Calculated properties

Crystal & Space group & System & Theory & Result & observed \\
\hline
AlBNP & P3m1, No. 156 & neutral B vacancy defect, 36-atom host supercell, chemical potentials taken from the elemental phases & PET-OMat-S+D3(BJ) (machine-learned potential) & formation energy E$_f$ 2.78 eV & - \\
molybdenum (Mo) & Im-3m, No. 229 & (110) face, slab thickness = 4.5 Å & DFT-PBE & specific surface energy 2.71 J/m^2 & Mo (bcc, Im-3m): mean surface energy 2.2 J/m² \\
Mg$_2$BaSb$_2$ & P-3m1, No. 164 & - & HSE06+D3(BJ) & computed energy gap 1.41 eV & - \\
NiSiAs & F-43m, No. 216 & Sn substitutional on Si, 1 of 8 replaced & DFT-PBEsol & lattice parameter along the a axis 5.682 angstrom; doped-site bond distance d$_{avg}$, averaged over the 4 nearest neighbours 2.578 angstrom; volume change per atom 2.942 % & - \\